formula, symmetry, system, functional, result, lab value
BiNb11Te16, Pm, -, r2SCAN meta-GGA, ρ_calc 7.03 g/cc; E_compound − E_competing phases 70 meV atom⁻¹; crystal binding energy relative to isolated atoms 4.37 eV per atom; electronic DOS g(EF) 0.45 per eV per atom, -
SrIrO3, Pnma, spin-restricted, r2SCAN meta-GGA, ρ_calc 8.01 g/cc; crystal binding energy relative to isolated atoms 5.28 eV per atom; electronic DOS g(EF) 0.465 per eV per atom, -
GdAg24AlRh6F48, P1, -, r2SCAN meta-GGA, ρ_calc 6.43 g/cc; E_compound − E_competing phases 10 meV atom⁻¹; crystal binding energy relative to isolated atoms 3.57 eV per atom, -
RbAc5P4Te2, P-3m1, -, r2SCAN meta-GGA, ρ_calc 6.33 g/cc; E_compound − E_competing phases 29 meV atom⁻¹; crystal binding energy relative to isolated atoms 4.77 eV per atom, -
Li2CuN, P-3m1, -, r2SCAN meta-GGA, ρ_calc 3.56 g/cc; E_compound − E_competing phases 26 meV atom⁻¹; crystal binding energy relative to isolated atoms 3.30 eV per atom, -
Ba2Sr(O2)3, I4/mmm, -, r2SCAN+rVV10, ρ_calc 5.44 g/cc; E_compound − E_competing phases 27 meV atom⁻¹; crystal binding energy relative to isolated atoms 4.75 eV per atom, -
Fe3Co5NiGaSi2, Pmn2_1, -, r2SCAN meta-GGA, ρ_calc 7.98 g/cc; E_compound − E_competing phases 27 meV atom⁻¹; crystal binding energy relative to isolated atoms 4.89 eV per atom; electronic DOS g(EF) 0.38 per eV per atom, -
alumotantite (aluminium tantalate), -, -, r2SCAN meta-GGA, ρ_calc 7.52 g/cc; E_compound − E_competing phases -27 meV atom⁻¹; crystal binding energy relative to isolated atoms 7.03 eV per atom, density = 7.47 g/cm³ (alumotantite)
Rb2Zn2ZrSeS4, Cmcm, -, r2SCAN meta-GGA, ρ_calc 3.86 g/cc; E_compound − E_competing phases 28 meV atom⁻¹; crystal binding energy relative to isolated atoms 3.84 eV per atom, -
BaSc6Ge2N4, P4/mmm, -, r2SCAN meta-GGA, ρ_calc 4.64 g/cc; E_compound − E_competing phases 166 meV atom⁻¹; crystal binding energy relative to isolated atoms 5.58 eV per atom; electronic DOS g(EF) 0.07 per eV per atom, -
BaSrMn2O5, Pbam, -, r2SCAN+U, ρ_calc 5.72 g/cc; E_compound − E_competing phases 11 meV atom⁻¹, -
Al3MoO6, R-3, -, r2SCAN+U, ρ_calc 4.88 g/cc; E_compound − E_competing phases 20 meV atom⁻¹, -
Bi2Sc2In2S9, P21/m, -, r2SCAN+rVV10, ρ_calc 4.91 g/cc; E_compound − E_competing phases 20 meV atom⁻¹; crystal binding energy relative to isolated atoms 4.23 eV per atom, -
Ag2BeSiSe4, I-4, -, r2SCAN+rVV10, ρ_calc 5.37 g/cc; E_compound − E_competing phases 19 meV atom⁻¹; crystal binding energy relative to isolated atoms 3.70 eV per atom, -
Ta2Fe3AlSb, Pnma, -, r2SCAN meta-GGA, ρ_calc 11.00 g/cc; crystal binding energy relative to isolated atoms 5.29 eV per atom, -
RbNbB2O6, Pc, -, r2SCAN meta-GGA, ρ_calc 3.54 g/cc; crystal binding energy relative to isolated atoms 6.36 eV per atom, -
Sm3TaO7, Cmcm, -, PBE0, ρ_calc 8.12 g/cc; E_compound − E_competing phases 15 meV atom⁻¹, -
Sr11EuBi12Cu12S36, Pm, -, r2SCANh, ρ_calc 5.69 g/cc; E_compound − E_competing phases 1 meV atom⁻¹, -
Ba2AlHF6, Pnma, -, r2SCAN+rVV10, ρ_calc 4.18 g/cc; crystal binding energy relative to isolated atoms 5.13 eV per atom, -
Sr5Ir4As4Br2F4, I4/mmm, -, r2SCAN+rVV10, ρ_calc 7.82 g/cc; E_compound − E_competing phases -5 meV atom⁻¹; crystal binding energy relative to isolated atoms 5.23 eV per atom; electronic DOS g(EF) 0.22 per eV per atom, -
La2AlRhO6, P2_1/c, -, r2SCAN meta-GGA, ρ_calc 7.15 g/cc; E_compound − E_competing phases 17 meV atom⁻¹; crystal binding energy relative to isolated atoms 6.38 eV per atom, -
InAsO4, P2/c, -, r2SCAN+rVV10, ρ_calc 6.59 g/cc; E_compound − E_competing phases 64 meV atom⁻¹; crystal binding energy relative to isolated atoms 4.46 eV per atom, -
BaMn2Bi2, I4/mmm, -, r2SCAN+rVV10, ρ_calc 7.54 g/cc; E_compound − E_competing phases -9 meV atom⁻¹; crystal binding energy relative to isolated atoms 3.39 eV per atom, -
SrLaGaZrO6, Pc, -, r2SCAN meta-GGA, ρ_calc 6.26 g/cc; crystal binding energy relative to isolated atoms 6.38 eV per atom, -
Ra5Sb4Te3, C2/m, -, r2SCAN+rVV10, ρ_calc 6.27 g/cc; E_compound − E_competing phases 57 meV atom⁻¹; crystal binding energy relative to isolated atoms 3.60 eV per atom; electronic DOS g(EF) 0.14 per eV per atom, -
BaGe(BO3)2, R-3c, -, r2SCAN+rVV10, ρ_calc 4.69 g/cc; E_compound − E_competing phases 19 meV atom⁻¹; crystal binding energy relative to isolated atoms 6.19 eV per atom, -
Ti8Ir4PtAu3Zn2, Amm2, -, r2SCAN meta-GGA, ρ_calc 12.23 g/cc; E_compound − E_competing phases 93 meV atom⁻¹; crystal binding energy relative to isolated atoms 5.35 eV per atom; electronic DOS g(EF) 0.57 per eV per atom, -
ScHf2Ge4VSe12, P312, -, r2SCAN+rVV10, ρ_calc 5.65 g/cc; E_compound − E_competing phases 90 meV atom⁻¹; crystal binding energy relative to isolated atoms 4.42 eV per atom; electronic DOS g(EF) 0.19 per eV per atom, -
Hf2Pt2SnGe, R3m, -, r2SCAN+rVV10, ρ_calc 12.92 g/cc; E_compound − E_competing phases 15 meV atom⁻¹; crystal binding energy relative to isolated atoms 6.58 eV per atom, -
Sr8Ti7SiO24, P4/m, -, r2SCAN meta-GGA, ρ_calc 5.16 g/cc; crystal binding energy relative to isolated atoms 6.40 eV per atom, -
berndtite (tin(IV) sulfide), P-3m1, -, r2SCAN+rVV10, ρ_calc 4.39 g/cc; E_compound − E_competing phases -86 meV atom⁻¹; crystal binding energy relative to isolated atoms 3.73 eV per atom, "density = 4.5 g/cm³ (berndtite, synthetic), cohesive energy = 3.49 eV per atom (heats of formation)"
zirconium diantimonide (ZrSb2), I4/mcm, -, DFT (PBEsol), ρ_calc 7.88 g/cc; E_compound − E_competing phases 22 meV atom⁻¹; electronic DOS g(EF) 0.13 per eV per atom, -